{"formula": "C20H19NO4S", "sg": "#1", "xc": "r²SCAN+rVV10", "size of the S NMR quadrupolar coupling C_Q [MHz]": 47.1, "highest-frequency S NQR line [MHz]": 24.7}
{"formula": "Zn2Rh4MnHf", "sg": "#123", "xc": "DFT-r2SCAN", "size of the Mn NMR quadrupolar coupling C_Q [MHz]": 3.79, "highest-frequency Mn NQR line [MHz]": 1.01, "V_zz(Rh) [×10²¹ V/m²]": -1.96, "η_Q(Rh)": 0.62}
{"formula": "Al4Au4Sr", "sg": "#87", "xc": "DFT-r2SCAN", "size of the Al NMR quadrupolar coupling C_Q [MHz]": 4.78, "highest-frequency Al NQR line [MHz]": 1.28}
{"formula": "AgPd3K2", "sg": "#166", "xc": "DFT-r2SCAN", "size of the Pd NMR quadrupolar coupling C_Q [MHz]": 113, "highest-frequency Pd NQR line [MHz]": 31.2, "V_zz(Ag) [×10²¹ V/m²]": -14.1, "η_Q(Ag)": 0.00}
{"formula": "ScPtGa2", "sg": "Cmcm", "xc": "DFT-r2SCAN", "size of the Ga NMR quadrupolar coupling C_Q [MHz]": 12.9, "highest-frequency Ga NQR line [MHz]": 6.48}
{"formula": "AuCuPtTi", "sg": "#119", "xc": "DFT-r2SCAN", "size of the Cu NMR quadrupolar coupling C_Q [MHz]": 2.94, "highest-frequency Cu NQR line [MHz]": 1.47}
{"formula": "Mo2KCs3S8", "sg": "#164", "xc": "r²SCAN+rVV10", "size of the Mo NMR quadrupolar coupling C_Q [MHz]": 1.09, "highest-frequency Mo NQR line [MHz]": 0.328}
{"formula": "La2Au4Ge3Sb", "sg": "P-4m2", "xc": "DFT-r2SCAN", "size of the Sb NMR quadrupolar coupling C_Q [MHz]": 199, "highest-frequency Sb NQR line [MHz]": 59.7}